First-principles data

At the PBEsol, Reuss's bound at 300 K level, CsAgCl2 in P4/nmm shows a bulk modulus in the Reuss approximation at 300 K calculated with the PBEsol functional of 17 GPa. At the phonons alone in PBEsol, at 300 K level, Y2CuAl3 in P3m1 shows an electron mean free path at 300 K of 7.0 nm.